According to G0W0 with spin-orbit coupling, Cs2GeO2 in P-1 has a calculated band gap of 3.55 eV.
At the TASK level, stannite Ag2CdGeSe4 in I-42m shows a calculated excess of the least direct gap over the band gap in TASK of 0.00 eV.
According to DFT-r2SCAN, CaCo2Si3(111) in Cmcm (NSP calculation) has a surface energy of 1.55 J/m2.
At the DFT-HSE06 level, CSc2Se in P6_3/mmc shows an energy of formation of -1.35 eV/atom.